Computed values

## NaSnF2Br (space group P21/m)
PET-MAD-S 1.6 (machine-learned potential) results
mean atomic volume: 21 A^3/atom

## Al2CoHf2Ir2Ni (space group P-4m2, #115)
DFT-PBEsol results
mean atomic volume: 15 A^3/atom

## Rn (space group Im-3m, #229)
BEEF-vdW results
mean atomic volume: 81 A^3/atom

## HfPd6Ge6 (space group P6/mmm)
DFT-r2SCAN results
mean atomic volume: 16 A^3/atom

## Ba2LaTaO6 (barium lanthanum tantalum oxide) (space group C2/m, #12), uniaxial strain ∥ [100]: +1%
DFT-PBEsol results
mean atomic volume: 16 A^3/atom

## MgGa2SnN4 (magnesium gallium tin nitride) (space group Fmm2, #42)
PET-OMAD-S (machine-learned potential) results
mean atomic volume: 13 A^3/atom

## VFe4AlSi2 (vanadium iron aluminum silicide) (space group R-3m, #166), R-3m configuration, 100% heteroatomic pairs
DFT-PBEsol results
mean atomic volume: 11 A^3/atom

## Mo2Re2S3Te5 (space group P3m1, #156), P = 1 GPa
r2SCAN+rVV10 results
mean atomic volume: 22 A^3/atom

## K4NiPdS4 (potassium nickel palladium sulfide) (space group C2/m, #12)
DFT-PBEsol results
mean atomic volume: 23 A^3/atom

## CaZn2O3 (calcium zinc oxide) (space group I-4m2, #119)
DFT-PBEsol results
mean atomic volume: 13 A^3/atom

## MoRu3NiSi7 (space group Pmm2)
DFT-PBEsol results
mean atomic volume: 15 A^3/atom

## Cs2NaIrO6 (cesium sodium iridium oxide) (space group Fm-3m, #225)
SOGGA11-X results
mean atomic volume: 17 A^3/atom